Task: estimate the LDA result for TiAl [Fd-3m].
Answer: mean density of states in a window of roughly ±0.2 eV centred on EF 1.463 states/eV per atom, avg. Fermi velocity vF 2.334 10⁵ m/s and largest single-site spin moment (m_max) 0.000 Bohr magnetons

Q: What does r2SCAN give for Mg3 S2 Se4 Sn3 [P-3m1]?
A: The E_f is -0.93 eV per atom.